Calculated properties

Compound; Symmetry; Case; Theory; Remark; Result
InP; F-43m, #216; ordered alloy formed by replacing 1 out of every 8 In atoms with Cd, F-43m In7CdP8 cell, zero net charge, [111] tensile loading, transverse and shear stresses relaxed; r²SCAN; -; "dilatation at 15% applied strain in tension 8.9 %; dilatation at 17.5% applied strain in tension 11.2 %; dilatation at 18.8% applied strain in tension 12.4 %; dilatation at 20% applied strain in tension 14.3 %"
Al2Pt; Fm-3m, #225; CaF2-type, (111) biaxial tension, equal in-plane strains, zero out-of-plane normal stress; r²SCAN; past the first instability in r2SCAN; "ΔV/V0 at 20% biaxial strain 26.5 %; ΔV/V0 at 22% biaxial strain 29.9 %"
O2Ru; P4_2/mnm, #136; rutile-type structure, shear on (001) along [010], other stresses relaxed; r²SCAN; -; "relative volume change at 35.9% shear strain -6.7 %; relative volume change at 36.8% shear strain -7.7 %; relative volume change at 38.5% shear strain -13.9 %"
P; Cmce, #64; black phosphorus structure, a < c < b, uniaxial tension along [010], other stresses relaxed; r²SCAN+rVV10; -; "dilatation at 1% applied strain in tension 1.1 %; dilatation at 2.5% applied strain in tension 2.6 %; dilatation at 5% applied strain in tension 5.3 %"
GaAs; F-43m; ordered alloy with Cd on 1 of 8 Ga sites, neutral Ga7CdAs8 cell of symmetry F-43m, in shear on (111) along [11-2], other stresses relaxed; r²SCAN; -; "relative volume change at 42% shear strain -4.7 %; relative volume change at 45.5% shear strain -5.6 %"
BeCu; Pm-3m, #221; fully relaxed (110)[1-11] shear deformation; r²SCAN; the structure may change to another form before the highest stress; "relative volume change at 20.1% shear strain 1.1 %; relative volume change at 21% shear strain 1.2 %; relative volume change at 24.5% shear strain 1.5 %; relative volume change at 26.2% shear strain 1.7 %; relative volume change at 28% shear strain 1.8 %"
Ru; P6_3/mmc, #194; ordered alloy formed by replacing 1 out of every 16 Ru atoms with Pt, P-6m2 Ru15Pt cell, zero net charge, [0001] tensile loading, transverse and shear stresses relaxed; r²SCAN; -; "dilatation at 1% applied strain in tension 0.5 %; dilatation at 2.5% applied strain in tension 1.4 %; dilatation at 5% applied strain in tension 3.0 %; dilatation at 7.5% applied strain in tension 4.6 %; dilatation at 8.8% applied strain in tension 5.4 %; dilatation at 10% applied strain in tension 6.1 %"
BeO; P6_3mc, #186; B4 structure, tensile axis ∥ [10-10], uniaxial stress state; r²SCAN; -; "dilatation at 13.2% applied strain in tension 9.2 %; dilatation at 14.1% applied strain in tension 10.0 %; dilatation at 14.6% applied strain in tension 10.5 %; dilatation at 14.8% applied strain in tension 10.8 %; dilatation at 15% applied strain in tension 11.1 %"
GeTe; R3m; polar rhombohedral structure, in tension along [2-1-13], other stresses relaxed; r²SCAN; -; "dilatation at 1% applied strain in tension 0.7 %; dilatation at 2.5% applied strain in tension 1.7 %; dilatation at 5% applied strain in tension 3.5 %; dilatation at 7.5% applied strain in tension 5.2 %; dilatation at 8.8% applied strain in tension 6.1 %; dilatation at 9.4% applied strain in tension 6.6 %"
NNb; Fm-3m, #225; fully relaxed (111)[1-10] shear deformation; r²SCAN; in r2SCAN the structure is unstable, or nearly so, even before it's strained; "relative volume change at 1.4% shear strain 0.0 %; relative volume change at 3.5% shear strain 0.0 %; relative volume change at 7% shear strain 0.2 %; relative volume change at 8.8% shear strain 0.3 %; relative volume change at 9.6% shear strain 0.4 %; relative volume change at 10.5% shear strain 0.4 %"